{"compound": "Na6OS5", "space_group": "P31m, #157", "system": "-1% biaxial strain in the (0001) plane", "method": "CHGNet 0.3.0 (machine-learned potential)", "remark": "doubtful: it relaxed to a cell whose proportions differ from the given one's by over 8%", "strain energy per atom [meV per atom]": 0.447, "average in-plane stress (tensile positive) [GPa]": -0.340}
{"compound": "C2HfTa", "space_group": "P-4m2, #115", "system": "-2% biaxial strain in the (100) plane", "method": "PET-OMat-S (machine-learned potential)", "strain energy per atom [meV per atom]": 9.725, "average in-plane stress (tensile positive) [GPa]": -4.972}
{"compound": "W3MoCrN5", "space_group": "P3m1", "system": "+0.5% uniaxial strain along [0001]", "method": "SevenNet-l3i5 (machine-learned potential)", "strain energy per atom [meV per atom]": 0.455, "applied uniaxial stress (σ > 0 for tension) [GPa]": 2.840}
{"compound": "Ti3NbC4", "space_group": "P-43m", "system": "+1% uniaxial strain along [110]", "method": "GFN1-xTB (tight binding)", "strain energy per atom [meV per atom]": 0.313, "applied uniaxial stress (σ > 0 for tension) [GPa]": 0.817}
{"compound": "CuNaO", "space_group": "I4/mmm, #139", "system": "+1.5% uniaxial strain along [100]", "method": "GGA-PBE", "strain energy per atom [meV per atom]": 0.610, "applied uniaxial stress (σ > 0 for tension) [GPa]": 0.917}
{"compound": "Ti5VO10", "space_group": "Amm2", "system": "+1% biaxial strain in the (001) plane", "method": "CHGNet 0.3.0 (machine-learned potential)", "strain energy per atom [meV per atom]": 1.025, "average in-plane stress (tensile positive) [GPa]": 1.394}
{"compound": "HgZn2SeTe2", "space_group": "P3m1", "system": "-3.6% biaxial strain in the (0001) plane", "method": "PET-OMat-S (machine-learned potential)", "strain energy per atom [meV per atom]": 18.47, "average in-plane stress (tensile positive) [GPa]": -2.865}
{"compound": "NbP", "space_group": "I4_1md, #109", "system": "-4.5% biaxial strain in the (100) plane", "method": "PET-MAD-S 1.6+D3(BJ) (machine-learned potential)", "strain energy per atom [meV per atom]": 62.12, "average in-plane stress (tensile positive) [GPa]": -15.26}
{"compound": "Ga4InP4Sb", "space_group": "R3m, #160", "system": "+1% uniaxial strain along [0001]", "method": "DFT-LDA", "strain energy per atom [meV per atom]": 0.964, "applied uniaxial stress (σ > 0 for tension) [GPa]": 1.351}
{"compound": "TiNb3O8", "space_group": "Immm", "system": "-3% biaxial strain in the (001) plane, other dimensions held", "method": "CHGNet 0.3.0 (machine-learned potential)", "strain energy per atom [meV per atom]": 35.17, "average in-plane stress (tensile positive) [GPa]": -18.61}
{"compound": "CaMoO3", "space_group": "Cmcm, #63", "system": "-4.5% biaxial strain in the (001) plane, other dimensions held", "method": "PET-OMat-S (machine-learned potential)", "remark": "doubtful: it relaxed to a cell whose proportions differ from the given one's by over 8%", "strain energy per atom [meV per atom]": 54.28, "average in-plane stress (tensile positive) [GPa]": -17.59}
{"compound": "BaCuF4", "space_group": "Cmc2_1, #36", "system": "+3% biaxial strain in the (001) plane", "method": "MACE-MPA-0+D3(BJ) (machine-learned potential)", "strain energy per atom [meV per atom]": 5.030, "average in-plane stress (tensile positive) [GPa]": 1.720}
{"compound": "RuPt", "space_group": "P4/mmm", "system": "+1.6% biaxial strain in the (001) plane", "method": "PET-OMAD-S (machine-learned potential)", "strain energy per atom [meV per atom]": 10.25, "average in-plane stress (tensile positive) [GPa]": 7.029}
{"compound": "GaInSb2", "space_group": "P3m1, #156", "system": "-2.4% biaxial strain in the (10-10) plane", "method": "GGA-PBEsol", "strain energy per atom [meV per atom]": 10.96, "average in-plane stress (tensile positive) [GPa]": -2.265}
{"compound": "LaSc2S4I", "space_group": "P4/mmm", "system": "-2% uniaxial strain along [100]", "method": "PET-OMAD-S (machine-learned potential)", "strain energy per atom [meV per atom]": 1.445, "applied uniaxial stress (σ > 0 for tension) [GPa]": -0.700}
{"compound": "MoO6W", "system": "nanosheet, -0.75% biaxial strain in its plane", "method": "GGA-PBE", "strain energy per atom [meV per atom]": 1.919, "average in-plane stress (tensile positive) [N/m]": -2.128}